Task: estimate the r2SCAN result for a slab model of the (11-20) surface of BaYZn2Ge2 (approximately 8 Å thick, indexed in the unit cell of the ordered structure).
Answer: work function 3.33 eV

Task: estimate the PBEsol result for the (100) surface of CaNiGe (P4/nmm, no. 129) (slab thickness = 6.2 Å).
Answer: work function 3.22 eV

Task: estimate the HSE06 result for the (101) surface of Au8Al (I4/mmm, no. 139) (slab thickness = 10.8 Å).
Answer: work function 4.97 eV

Task: estimate the r2SCAN result for the (100) surface of TiVO4 (Pmma, no. 51) (slab thickness = 5.7 Å).
Answer: work function 4.83 eV

Task: estimate the LDA result for the (11-20) surface of PdAg5Sn2 (P3m1, no. 156) (slab thickness = 4.6 Å).
Answer: work function 4.57 eV

Task: estimate the vdW-DF-C09 result for the (11-20) surface of BaGaAl (P-6m2, no. 187) (slab thickness = 13.3 Å).
Answer: work function 2.61 eV

Task: estimate the BEEF-vdW result for the (11-20) surface of Ru2Co3Ni2 (R3m, no. 160) (slab thickness = 6.4 Å).
Answer: work function 4.69 eV

Q: What does r2SCAN give for a slab model of the (001) surface of MnAl2Ge (approximately 8 Å thick, indexed in the unit cell of the ordered structure) (remark: doubtful)?
A: The work function is 3.43 eV.

Q: What does HSE06 give for the (110) surface of Y4AgAl3 (P4/mmm, no. 123) (slab thickness = 10.0 Å)?
A: The work function is 3.31 eV.

Task: estimate the r2SCAN+D3(BJ) result for the (11-20) surface of Ti6WO12 (R-3, no. 148) (slab thickness = 9.0 Å).
Answer: work function 3.79 eV

Q: What does r2SCAN give for the (110) surface of TaCo2Ga (Fm-3m) (4.2 Å film) (remark: doubtful)?
A: The work function is 4.50 eV.

Q: What does HSE03+SOC give for the (001) surface of ReSeTe (F-43m, no. 216) (slab thickness = 15.3 Å)?
A: The work function is 4.66 eV.

Task: estimate the GAM result for the (001) surface of VNbO4 (C2/m, no. 12) (slab thickness = 6.2 Å).
Answer: work function 4.14 eV

Task: estimate the HSEsol result for the (10-10) surface of Sc4Rh2NiGa (R-3m) (6.5 Å film).
Answer: work function 3.37 eV

Task: estimate the HSE06 result for the (110) surface of MoPt4 (I4/mmm, no. 139) (slab thickness = 7.7 Å).
Answer: work function 5.10 eV

Q: What does PBEsol give for the (001) surface of Zr2Zn3 (Cmcm, no. 63) (slab thickness = 6.3 Å)?
A: The work function is 4.21 eV.